With r2SCAN, we obtain for RbZnPO4 in P21 an avg. Bader vol. (Rb) of 26.3 Å^3, an avg. Bader vol. (Zn) of 10.9 Å^3, an avg. Bader vol. (P) of 2.8 Å^3 and an avg. Bader vol. (O) of 16.6 Å^3.

Calculations on C11H10AuCl4N in P-1, No. 2 with r²SCAN+rVV10 yield an avg. Bader vol. (N) of 13.2 Å^3, an avg. Bader vol. (H) of 5.7 Å^3, an avg. Bader vol. (Au) of 19.8 Å^3, an avg. Bader vol. (C) of 10.7 Å^3 and an avg. Bader vol. (Cl) of 28.9 Å^3.

Calculations on Cs2PdI6 in Fm-3m with r²SCAN+rVV10 yield an avg. Bader vol. (Cs) of 37.5 Å^3, an avg. Bader vol. (Pd) of 16.4 Å^3 and an avg. Bader vol. (I) of 44.7 Å^3.

Calculations on ordered Ba0.8Ca0.2Po in R-3m, No. 166 with r²SCAN+rVV10 yield an avg. Bader vol. (Ba) of 30.2 Å^3, an avg. Bader vol. (Ca) of 16.4 Å^3 and an avg. Bader vol. (Po) of 59.1 Å^3.

Calculations on AlGaSc in Pnma, No. 62 with r2SCAN yield an avg. Bader vol. (Sc) of 12.3 Å^3, an avg. Bader vol. (Ga) of 28.1 Å^3 and an avg. Bader vol. (Al) of 13.6 Å^3.

With r2SCAN, we obtain for eta-Mn3Mo3C an avg. Bader vol. (Mo) of 14.8 Å^3, an avg. Bader vol. (Mn) of 12.2 Å^3 and an avg. Bader vol. (C) of 9.5 Å^3.

Calculations on AlZn3V12 in Pmmm, No. 47 with r2SCAN yield an avg. Bader vol. (V) of 13.0 Å^3, an avg. Bader vol. (Zn) of 16.5 Å^3 and an avg. Bader vol. (Al) of 15.2 Å^3.

Calculations on VCuRbTe3 in P2_1/m, No. 11 with r²SCAN+rVV10 yield an avg. Bader vol. (Rb) of 29.0 Å^3, an avg. Bader vol. (Cu) of 14.4 Å^3, an avg. Bader vol. (V) of 11.8 Å^3 and an avg. Bader vol. (Te) of 39.2 Å^3.

Calculations on Bi3InMgLa in P2_1/m, No. 11 with r²SCAN+rVV10 yield an avg. Bader vol. (La) of 25.3 Å^3, an avg. Bader vol. (Mg) of 8.2 Å^3, an avg. Bader vol. (In) of 26.5 Å^3 and an avg. Bader vol. (Bi) of 42.0 Å^3.

Calculations on Pu4C2Cl5 in Immm, No. 71 with r2SCAN yield an avg. Bader vol. (Pu) of 21.4 Å^3, an avg. Bader vol. (C) of 13.2 Å^3 and an avg. Bader vol. (Cl) of 27.1 Å^3.

With r2SCAN, we obtain for La4In3Ge in Pmm2 an avg. Bader vol. (La) of 27.6 Å^3, an avg. Bader vol. (In) of 36.2 Å^3 and an avg. Bader vol. (Ge) of 33.9 Å^3.

Calculations on CaNaK2Cl5 in Cmc2_1, No. 36 with r²SCAN+rVV10 yield an avg. Bader vol. (K) of 21.3 Å^3, an avg. Bader vol. (Na) of 9.4 Å^3, an avg. Bader vol. (Ca) of 13.2 Å^3 and an avg. Bader vol. (Cl) of 35.8 Å^3.

With r2SCAN, we obtain for Ga5PdHf in P4/mmm, No. 123 an avg. Bader vol. (Hf) of 14.9 Å^3, an avg. Bader vol. (Pd) of 18.8 Å^3 and an avg. Bader vol. (Ga) of 17.2 Å^3.

With r2SCAN, we obtain for Sc3NiIr2Sn3 in P-62m an avg. Bader vol. (Sc) of 10.6 Å^3, an avg. Bader vol. (Ni) of 15.6 Å^3, an avg. Bader vol. (Ir) of 25.7 Å^3 and an avg. Bader vol. (Sn) of 21.4 Å^3.

Calculations on CaNiPtSi2 in I-4m2 with r2SCAN yield an avg. Bader vol. (Ca) of 12.6 Å^3, an avg. Bader vol. (Ni) of 14.2 Å^3, an avg. Bader vol. (Pt) of 24.0 Å^3 and an avg. Bader vol. (Si) of 15.3 Å^3.

Calculations on Au15Sr2Sb2 in R-3m, No. 166 with r2SCAN yield an avg. Bader vol. (Sr) of 18.4 Å^3, an avg. Bader vol. (Au) of 20.6 Å^3 and an avg. Bader vol. (Sb) of 24.0 Å^3.

With r²SCAN+rVV10, we obtain for InTeSe in P2_1/c, No. 14 an avg. Bader vol. (In) of 21.5 Å^3, an avg. Bader vol. (Te) of 41.5 Å^3 and an avg. Bader vol. (Se) of 28.9 Å^3.

With r2SCAN, we obtain for Pd5Sr2Ge3 in Ibam, No. 72 an avg. Bader vol. (Sr) of 18.2 Å^3, an avg. Bader vol. (Pd) of 21.7 Å^3 and an avg. Bader vol. (Ge) of 18.3 Å^3.

With r2SCAN, we obtain for AgPt4 in Immm, No. 71 an avg. Bader vol. (Pt) of 16.0 Å^3 and an avg. Bader vol. (Ag) of 13.8 Å^3.

Calculations on AuCu3Ti4 in P4mm, No. 99 with r2SCAN yield an avg. Bader vol. (Ti) of 12.9 Å^3, an avg. Bader vol. (Cu) of 15.2 Å^3 and an avg. Bader vol. (Au) of 21.6 Å^3.

Calculations on LaPdGa3Ge in I4mm with r2SCAN yield an avg. Bader vol. (La) of 22.2 Å^3, an avg. Bader vol. (Pd) of 20.9 Å^3, an avg. Bader vol. (Ga) of 18.2 Å^3 and an avg. Bader vol. (Ge) of 23.4 Å^3.

With r2SCAN, we obtain for LaCa2SbO6 in R-3, No. 148 an avg. Bader vol. (Ca) of 12.7 Å^3, an avg. Bader vol. (La) of 18.8 Å^3, an avg. Bader vol. (Sb) of 9.0 Å^3 and an avg. Bader vol. (O) of 15.3 Å^3.

Calculations on ordered Sr0.5Ca2.5P2 in C2/m, No. 12 with r²SCAN+rVV10 yield an avg. Bader vol. (Sr) of 19.9 Å^3, an avg. Bader vol. (Ca) of 15.6 Å^3 and an avg. Bader vol. (P) of 43.5 Å^3.

Calculations on C28H28N2O8 in P-1, No. 2 with r²SCAN+rVV10 yield an avg. Bader vol. (C) of 9.8 Å^3, an avg. Bader vol. (H) of 5.8 Å^3, an avg. Bader vol. (O) of 16.9 Å^3 and an avg. Bader vol. (N) of 12.0 Å^3.